Simulation summary

When hexagonal Mn3Ge is calculated with DFT (r2SCAN) (remark: In frozen waves, with the same functional and other k-points, the mode nearest to the one at 105 cm⁻¹ lies at 118, so that frequency is doubtful; In frozen waves, with the same functional and other k-points, the mode nearest to the one at 132 cm⁻¹ lies at 144, so that frequency is doubtful), the percentage lattice strain Δa/a at 1% volume dilatation is 0.35 and the percent c-axis strain at 1% volumetric strain is 0.30.

We ran r2SCAN+rVV10 on trigonal Te and found that its percentage lattice strain Δa/a at 1% volume dilatation is 0.53 and its percent c-axis strain at 1% volumetric strain is -0.06.

We ran r2SCAN+rVV10 on tetragonal Mg2CdZnSe4 (space group No. 121) and found that its percentage lattice strain Δa/a at 1% volume dilatation is 0.32 and its percent c-axis strain at 1% volumetric strain is 0.36.

We ran DFT (r2SCAN) on triclinic ordered In0.5Ga1.5O3 (space group No. 2) and found that its percentage lattice strain Δa/a at 1% volume dilatation is 0.23, its percent change in lattice parameter b per 1% change in volume is 0.47 and its percent c-axis strain at 1% volumetric strain is 0.26.

When hexagonal MnRhP (space group No. 189) is calculated with DFT (r2SCAN), the percentage lattice strain Δa/a at 1% volume dilatation is 0.30 and the percent c-axis strain at 1% volumetric strain is 0.41.

When Sr2ZnGe2OS6 (space group P-421m) is calculated with DFT (r2SCAN), the percentage lattice strain Δa/a at 1% volume dilatation is 0.31 and the percent c-axis strain at 1% volumetric strain is 0.38.

When tetragonal Ga4SnSb2Te (space group No. 121) is calculated with r2SCAN+rVV10, the percentage lattice strain Δa/a at 1% volume dilatation is 0.33 and the percent c-axis strain at 1% volumetric strain is 0.33.

When Sc5Sb3S (space group P63/mcm) is calculated with DFT (r2SCAN), the percentage lattice strain Δa/a at 1% volume dilatation is 0.27 and the percent c-axis strain at 1% volumetric strain is 0.46.

When tetragonal In2SnS (space group No. 122) is calculated with r2SCAN+rVV10, the percentage lattice strain Δa/a at 1% volume dilatation is 0.36 and the percent c-axis strain at 1% volumetric strain is 0.29.

We ran DFT (r2SCAN) on orthorhombic CaYCuSeS2 (space group No. 63) and found that its percentage lattice strain Δa/a at 1% volume dilatation is 0.22, its percent change in lattice parameter b per 1% change in volume is 0.41 and its percent c-axis strain at 1% volumetric strain is 0.37.

When rhombohedral Rb2LiGaF6 (space group No. 166) is calculated with DFT (r2SCAN), the percentage lattice strain Δa/a at 1% volume dilatation is 0.35 and the percent c-axis strain at 1% volumetric strain is 0.31.

When hexagonal Na2Se2 (space group No. 194) is calculated with r2SCAN+rVV10, the percentage lattice strain Δa/a at 1% volume dilatation is 0.31 and the percent c-axis strain at 1% volumetric strain is 0.38.